| Formula | Case | Theory | Remark | Phonon thermal conductivity at 300 K and a defect density of 1 × 10¹⁷ cm⁻³ [W m⁻¹ K⁻¹] | k_L (300 K, defect conc. 1e18 cm⁻³) [W m⁻¹ K⁻¹] | k_L (300 K, defect conc. 1e19 cm⁻³) [W m⁻¹ K⁻¹] | Lattice thermal conductivity (LTC) with 1 × 10^20 defects/cm^3 at T = 300 K [W m⁻¹ K⁻¹] | κ_lat(300 K) at a defect concentration of 1×10²¹ cm⁻³ [W m⁻¹ K⁻¹] |
|---|---|---|---|---|---|---|---|---|
| 4H-silicon carbide | B_{i} center, 4H polytype, charge +3, no free-carrier scattering, averaged over directions | PBEsol (partly with r²SCAN force constants) + T-matrix and Boltzmann transport | the same calculation in r2SCAN missed its lab check on dopants that give free carriers; the defect's scattering is probably a little low; from a small supercell, whose images affect the defect strongly | 425 | 422 | 399 | 307 | 178 |